Formula; Symmetry; Theory; Result
Sr5Al5Sn; P-6m2; r²SCAN; "free-carrier plasma energy without interband screening 2.49 eV; lowest bare plasma energy over all polarisations 2.41 eV; lowest plasmon excitation energy 11.37 eV; αs (opaque sample) 47 %; daylight transmission at 10 nm thickness 24 %; hyperbolic window width 0.00 eV"
AlGa2Sr; Pnma, #62; r²SCAN; compression modulus 56 GPa
ordered Rb1.5K0.5CuP; Pm, #6; HSE; calculated band gap Eg 1.86 eV
Ba3Ag2Ga4; C2/m; r²SCAN; "reflectivity at 450 nm 32 %; reflectivity at 550 nm 55 %; reflectivity at 633 nm 58 %; reflectivity at 650 nm 58 %"
Zn2Au6Mn; C2/c, #15; r²SCAN; "shortest Au–Zn distance 2.63 Å; shortest Mn–Au distance 2.75 Å"
Ir2Mg3Sr4; C2/m, #12; r²SCAN; "real part ε1 of the complex permittivity for 633 nm light -4.7; imaginary dielectric function ε2(633 nm) 10"
Co(CH4N2S)2(SCN)2; P-1, #2; r2SCAN+rVV10; "pressure coefficient of the band gap dE_g/dP -29.5 meV/GPa; calculated dE_g/d ln V 0.61 eV; calculated hydrostatic deformation potential of the lowest direct gap (dE/d ln V) 0.54 eV; d ln μ/d ln V of the magnetic moment μ 0.07; bulk modulus 20.8 GPa"
Pt3Ru3V2; Pmmm, #47; r²SCAN; ρ × λ (worst axis) 16.5 ×10⁻¹⁶ Ω m²